First-principles data

Crystal & Symmetry & Case & Method & Remark & Result \\
\hline
rubidium lithium zirconium telluride (Rb$_{2}$Li$_{2}$ZrTe$_{4}$) & C222, orthorhombic & - & DFT-PBEsol & - & mean electronic relative permittivity 5.124; long-wavelength refractive index (mean over directions) 2.264 \\
InGaSe2 & P-1 & - & DFT-PBEsol & doubtful & mean electronic relative permittivity 13.46; long-wavelength refractive index (mean over directions) 3.669 \\
In3AlP4 & I-42m & -1.6% biaxial strain in the (100) plane & DFT-PBEsol & doubtful & mean electronic relative permittivity 10.20; long-wavelength refractive index (mean over directions) 3.194 \\
ordered Cs$_{0.5}$K$_{0.5}$Na$_{0.5}$Li$_{0.5}$Te & Pmm2, orthorhombic & - & DFT-PBEsol & - & mean electronic relative permittivity 4.529; long-wavelength refractive index (mean over directions) 2.128 \\
ordered ZnS$_{0.75}$Te$_{0.25}$ & I$\bar{4}$2m, tetragonal & - & DFT-r2SCAN & - & mean electronic relative permittivity 6.096; long-wavelength refractive index (mean over directions) 2.469; birefringence (extraordinary less ordinary index) 0.010 \\
CuAlGaS3Br & Cm & +4.5% shear strain between [001] and [010] & r2SCAN+D3(BJ) & - & mean electronic relative permittivity 5.385; long-wavelength refractive index (mean over directions) 2.321 \\
Sr2BiTaO6 & C2/m & - & DFT-r2SCAN & - & mean electronic relative permittivity 4.995; long-wavelength refractive index (mean over directions) 2.235 \\
ordered Cs$_{1.5}$Rb$_{0.5}$AuAs$_{0.5}$P$_{0.5}$ & Pm, monoclinic & same cell size and shape as Cs$_{3}$KAu$_{2}$AsP & DFT-r2SCAN & doubtful & mean electronic relative permittivity 6.263; long-wavelength refractive index (mean over directions) 2.503 \\